Computed values

Task: estimate the r2SCAN meta-GGA result for the neutral point defect V_O in CaAgAsO4 (Cmcm).
Answer: change of the net moment by a vacancy 0.00 μB

Task: estimate the r2SCAN meta-GGA result for a neutral O vacancy in Zn2Al3CrO8 (R-3m).
Answer: change of the net moment by a vacancy 0.00 μB

Task: estimate the r²SCAN+U result for a neutral Zn vacancy in Na2Zn11Mo12O48 (P1).
Answer: change of the net moment by a vacancy 0.00 μB

Task: estimate the r²SCAN+U result for the neutral point defect V_Mn in Ca4MnF10 (R-3m).
Answer: change of the net moment by a vacancy 3 μB

Q: What does r²SCAN+rVV10 give for a neutral Te vacancy in Cs2CdTe2 (Ibam)?
A: The change of the net moment by a vacancy is 0.00 μB.

Task: estimate the r2SCAN meta-GGA result for the neutral point defect V_O in Ba3SrNb2O9 (P63/m).
Answer: change of the net moment by a vacancy 0.00 μB

Q: What does r²SCAN+U give for the neutral point defect v_V in ZnV3O7 (Pnma)?
A: The change of the net moment by a vacancy is -5 μB.

Task: estimate the r²SCAN+rVV10 result for the neutral point defect V_N in MgCrN2 (R-3m).
Answer: change of the net moment by a vacancy 3 μB

Task: estimate the r2SCAN meta-GGA result for the neutral point defect V_N in Hf5C4N (Immm).
Answer: change of the net moment by a vacancy 0.00 μB

Q: What does r²SCAN+rVV10 give for the neutral point defect V_Se in Tb3Se4 (I-43d) (remark: 4f moments left out)?
A: The change of the net moment by a vacancy is 0.00 μB.

Task: estimate the r²SCAN+U result for the neutral point defect V_O in BiNi2BP2O10 (P21/m).
Answer: change of the net moment by a vacancy 0.00 μB

Q: What does r2SCAN meta-GGA give for the neutral point defect V_N in YMoN3 (Pna21)?
A: The change of the net moment by a vacancy is 0.00 μB.

Q: What does r2SCAN meta-GGA give for the neutral point defect V_N in Hf4ZrN4 (I4/m)?
A: The change of the net moment by a vacancy is 0.00 μB.

Task: estimate the r2SCAN meta-GGA result for the neutral point defect V_O in Ca2Ga2O5 (Ima2).
Answer: change of the net moment by a vacancy 0.00 μB

Q: What does r2SCAN meta-GGA give for the neutral point defect V_Cu in CuCd2GaTe4 (I-42m)?
A: The change of the net moment by a vacancy is 0.00 μB.

Q: What does r2SCAN meta-GGA give for the neutral point defect V_O in Sr2GaRuO6 (C2/m)?
A: The change of the net moment by a vacancy is 1.43 μB.